| Compound | Space group | Functional | G$_{VRH}$ [GPa] | Modulus of elasticity (Hill average) [GPa] | Elastic stiffness coefficient c$_{11}$ [GPa] | Elastic stiffness coefficient c$_{12}$ [GPa] | Elastic stiffness coefficient c$_{13}$ [GPa] | Elastic stiffness coefficient c$_{33}$ [GPa] |
|---|---|---|---|---|---|---|---|---|
| tetragonal MgCuAgTiS$_4$ | I-4 | PET-OMat-S+D3(BJ) (machine-learned potential) | 13.69 | 38.63 | 86.15 | 65.05 | 66.83 | 82.12 |